Pd₁₄RhMg in Amm2 by r2SCAN -> principal component of the electric field gradient at the magnesium site 0.28 ×10²¹ V/m², Mg-site field-gradient asymmetry parameter 0.04, magnitude of e²qQ/h at the Mg site 1.33 MHz, frequency of the uppermost Mg NQR line 0.399 MHz, principal component of the electric field gradient at the rhodium site -4.08 ×10²¹ V/m², Rh-site field-gradient asymmetry parameter 0.82
Ba3ZnSb2O9 in P63/mmc by r2SCAN -> principal component of the electric field gradient at the zinc site 0.22 ×10²¹ V/m², Zn-site field-gradient asymmetry parameter 0.00, magnitude of e²qQ/h at the Zn site 0.654 MHz, frequency of the uppermost Zn NQR line 0.196 MHz, principal component of the electric field gradient at the antimony site 1.76 ×10²¹ V/m², Sb-site field-gradient asymmetry parameter 0.00
Sn₄CuNi₃Y₂ in P4̄m2 by r2SCAN -> principal component of the electric field gradient at the yttrium site 2.35 ×10²¹ V/m², Y-site field-gradient asymmetry parameter 0.32, principal component of the electric field gradient at the copper site -0.22 ×10²¹ V/m², Cu-site field-gradient asymmetry parameter 0.00, magnitude of e²qQ/h at the Cu site 1.17 MHz, frequency of the uppermost Cu NQR line 0.586 MHz
NiMnSi₂ in Cm by r2SCAN -> principal component of the electric field gradient at the manganese site -4.92 ×10²¹ V/m², Mn-site field-gradient asymmetry parameter 0.75, magnitude of e²qQ/h at the Mn site 39.3 MHz, frequency of the uppermost Mn NQR line 10.8 MHz, principal component of the electric field gradient at the nickel site -2.02 ×10²¹ V/m², Ni-site field-gradient asymmetry parameter 0.02